Computed values

We ran RPBE on Cd3CoSe2S2 (Amm2) (remark: doubtful: it includes the strain energy of another functional's geometry) and found that its ΔH_mix relative to Cd3CoS4 (Amm2) and Cd3CoSe4 (Amm2) is 5.233 meV atom⁻¹.